Calculated properties

Ti₂CAs (P6₃/mmc)
functional: r2SCAN
interband ε2 (0.5 eV): 46
interband ε2 (0.75 eV): 26
interband ε2 (1 eV): 21
interband ε2 (1.25 eV): 23
interband ε2 (1.5 eV): 22
interband ε2 (2 eV): 17

In₃ZnSr (I4mm)
functional: r2SCAN
interband ε2 (0.5 eV): 23
interband ε2 (0.75 eV): 20
interband ε2 (1 eV): 21
interband ε2 (1.25 eV): 23
interband ε2 (1.5 eV): 37
interband ε2 (2 eV): 23

Nb₂TaTi₆ (Ibam)
functional: r2SCAN
interband ε2 (0.5 eV): 77
interband ε2 (0.75 eV): 53
interband ε2 (1 eV): 45
interband ε2 (1.25 eV): 40
interband ε2 (1.5 eV): 35
interband ε2 (2 eV): 32

ε-TiH2 (I4/mmm)
functional: r2SCAN
interband ε2 (3 eV): 11
interband ε2 (5 eV): 4.0

RuLaBN (P4/nmm)
functional: r2SCAN
interband ε2 (0.5 eV): 35
interband ε2 (0.75 eV): 29
interband ε2 (1 eV): 19
interband ε2 (1.25 eV): 12
interband ε2 (1.5 eV): 11
interband ε2 (2 eV): 12

Sc₂AsTe (R3m)
functional: r2SCAN
interband ε2 (3 eV): 11
interband ε2 (5 eV): 8.3

Al₄AgPt₃La₂ (P-4m2)
functional: r2SCAN
interband ε2 (0.5 eV): 85
interband ε2 (0.75 eV): 55
interband ε2 (1 eV): 32
interband ε2 (1.25 eV): 26
interband ε2 (1.5 eV): 24
interband ε2 (2 eV): 13

Zr5Al3P (P63/mcm)
functional: r2SCAN
interband ε2 (0.5 eV): 47
interband ε2 (0.75 eV): 34
interband ε2 (1 eV): 31
interband ε2 (1.25 eV): 30
interband ε2 (1.5 eV): 26
interband ε2 (2 eV): 18